M06-HF gives Ag2GaInO4 [P312, trigonal] a threshold energy for strong absorption (10 per micrometer) of 11.64 eV, a reflectance (589 nm) of 6.653 %, a refractive index at 589 nm of 1.695, a k at 589 nm of 0.000, a refractive index at 193 nm of 1.790 and a k at 193 nm of 0.000. r²SCAN predicts that Au3CsNa2Sb2 [R-3m, rhombohedral] has a threshold energy for strong absorption (10 per micrometer) of 1.251 eV, a reflectance (589 nm) of 46.98 %, a refractive index at 589 nm of 3.757, a k at 589 nm of 2.390, a refractive index at 193 nm of 1.218 and a k at 193 nm of 1.249. PBEsol predicts that BaGe3Te4 [Pm, monoclinic] has a threshold energy for strong absorption (10 per micrometer) of 0.944 eV, a reflectance (589 nm) of 53.42 %, a refractive index at 589 nm of 3.983, a k at 589 nm of 3.061, a refractive index at 193 nm of 1.180 and a k at 193 nm of 1.973. N12-SX predicts that Hf2S5SeTi [P3m1, trigonal] (in the unit cell of Hf2SnS5Se) has a threshold energy for strong absorption (10 per micrometer) of 2.209 eV, a reflectance (589 nm) of 30.50 %, a refractive index at 589 nm of 3.421, a k at 589 nm of 0.380, a refractive index at 193 nm of 2.285 and a k at 193 nm of 1.521.